With ωB97M-V//ωB97X-D3(BJ), we obtain for the gas-phase dissociative electron attachment e⁻ + Cr(CO)4(NH3) → Cr(CO)4⁻ + NH3 (remark: not checked against measurements) an Eth (thermochemical, 0 K) of -0.23 eV.
With r2SCAN-D4//ωB97X-D3(BJ), we obtain for the gas-phase dissociative electron attachment e⁻ + Ti(NCO)(NMe2)3 → Ti(NMe2)3 + NCO⁻ (remark: not checked against measurements) an Eth (thermochemical, 0 K) of 1.67 eV.
With CCSD(T)//ωB97X-D3(BJ), we obtain for the gas-phase dissociative ionization e⁻ + YH(OEt)2 → YH(OEt)⁺ + OEt + 2 e⁻ (remark: not checked against measurements; a structure keeps a stray imaginary mode) an Eth (thermochemical, 0 K) of 10.73 eV.
Calculations on the gas-phase dissociative ionization e⁻ + MgCp(SMe) → Mg(SMe)⁺ + Cp + 2 e⁻ with CCSD(T)//ωB97X-D3(BJ) (remark: not checked against measurements) yield an Eth (thermochemical, 0 K) of 10.70 eV.
Calculations on the gas-phase dissociative ionization e⁻ + MoO2Cl2(thf) → MoO2Cl2 + THF⁺ + 2 e⁻ (thf: tetrahydrofuran) with PBE0-D3(BJ)//ωB97X-D3(BJ) (remark: not checked against measurements) yield an Eth (thermochemical, 0 K) of 9.57 eV.
With ωB97M-V//ωB97X-D3(BJ), we obtain for the gas-phase ion-pair formation e⁻ + PH(NEtMe)2 → PH(NEtMe)⁻ + NEtMe⁺ (rearranged) + e⁻ (remark: not checked against measurements) an Eth (thermochemical, 0 K) of 7.30 eV.
Calculations on the gas-phase ion-pair formation e⁻ + VCl3(NEt2) → VCl2(NEt2)⁺ + Cl⁻ + e⁻ with B2GP-PLYP-D3(BJ)//ωB97X-D3(BJ) (remark: not checked against measurements; spin-contaminated; an electronic state is unsure) yield an Eth (thermochemical, 0 K) of 7.73 eV.
Calculations on the gas-phase ion-pair formation e⁻ + Nb(NtBu)F → Nb(NtBu)⁺ + F⁻ + e⁻ with CCSD(T)//ωB97X-D3(BJ) (remark: not checked against measurements; some of this molecule's thresholds have a large triples correction) yield an Eth (thermochemical, 0 K) of 9.15 eV.
Calculations on the gas-phase dissociative ionization e⁻ + Rh(CO)(PMe3) → Rh(PMe3)⁺ + CO + 2 e⁻ with CCSD(T)//ωB97X-D3(BJ) (remark: not checked against measurements) yield an Eth (thermochemical, 0 K) of 8.04 eV.
Calculations on the gas-phase ion-pair formation e⁻ + ScEt2(NH2) → ScEt2⁺ (rearranged) + NH2⁻ + e⁻ with PBE0-D3(BJ)//ωB97X-D3(BJ) (remark: not checked against measurements) yield an Eth (thermochemical, 0 K) of 9.03 eV.
With r2SCAN-D4//ωB97X-D3(BJ), we obtain for the gas-phase dissociative ionization e⁻ + CoCp(CO)(thf) → CoCp(CO)⁺ + THF + 2 e⁻ (thf: tetrahydrofuran) (remark: not checked against measurements; a ground state's spin is unsure) an Eth (thermochemical, 0 K) of 8.05 eV.
With ωB97M-V//ωB97X-D3(BJ), we obtain for dissociative electron ionisation of isolated V(NCO)₄ (products: V(NCO)₃, NCO⁺, 2 e⁻) (remark: not checked against measurements; a structure keeps a stray imaginary mode) an Eth (thermochemical, 0 K) of 14.72 eV.